Simulation summary

Q: What does HSE06 give for Co4Al3Ge (cobalt aluminum germanide) (P4/mmm, no. 123)?
A: The calculated energy gap is 0.00 eV.

Q: What does r²SCAN give for PtAuAg2 (P4mm)?
A: The cell volume per atom is 16.7 Å³ per atom.

Task: estimate the PET-OMAD-S (machine-learned potential) result for La4S4TeSe (C2/m, no. 12).
Answer: arithmetic mean of the Voigt and Reuss shear moduli 12.04 GPa, Young's modulus (Voigt–Reuss–Hill average) 32.84 GPa, frequency of the highest optical mode at Γ in the computed cell 257.9 cm^-1, polycrystalline Poisson's ratio ν (Hill average) 0.363, isotropic aggregate VP 3.586 km/s and transverse elastic wave velocity in the polycrystal 1.661 km/s

Task: estimate the HSE12s+SOC result for SrNiCu2 intermetallic (R-3m, no. 166).
Answer: D(E) averaged from about 0.2 eV below to about 0.2 eV above EF 0.359 states/eV per atom and average electron speed at the Fermi level 6.450 10⁵ m/s

Task: estimate the vdW-DF-cx result for HfSn2PtS8 (hafnium tin platinum sulfide) (C2/m, no. 12) (remark: doubtful: it includes the strain energy of another functional's geometry).
Answer: formation enthalpy -0.77 eV per atom

Task: estimate the PET-MAD-S 1.6 (machine-learned potential) result for CdPb3S3Se (R3m, no. 160).
Answer: arithmetic mean of the Voigt and Reuss shear moduli 21.65 GPa, Young's modulus (Voigt–Reuss–Hill average) 57.79 GPa, C11 80.01 GPa, C12 47.64 GPa, C13 45.84 GPa and C33 86.42 GPa

Task: estimate the r²SCAN result for Pt3Al (Pm-3m) (-1.2% biaxial strain in the (001) plane).
Answer: cell volume per atom 14.5 Å³ per atom

Q: What does PET-OMat-S (machine-learned potential) give for La2Rh intermetallic (P-3m1, no. 164)?
A: The incompressibility is 21 GPa.

Task: estimate the SOGGA result for AuCuGa4 intermetallic (P4/mmm, no. 123).
Answer: calculated energy gap 0.00 eV

Task: estimate the r²SCAN result for Ba2PtSe (P4/mmm) (remark: without LO-TO splitting).
Answer: highest phonon wavenumber at q = 0 (without LO–TO splitting) 131 cm^-1

Task: estimate the GGA-PBEsol result for MoCu4 intermetallic (I4/m, no. 87).
Answer: c-axis resistivity scaling figure of merit (ρ0λ) 10.92 10⁻¹⁶ Ω m²

Q: What does rigid-ion Morse (force field) give for Sr5BaO6 (C2/m)?
A: The cell volume per atom is 17.6 Å³ per atom.